Task: estimate the DFT-r2SCAN result for YFeAl4 (Pmma).
Answer: net magnetization 0.00 Bohr magnetons per atom

Q: What does DFT-r2SCAN give for Nd5Te6 (C2/m) (remark: 4f moments left out)?
A: The net magnetization is 0.00 Bohr magnetons per atom.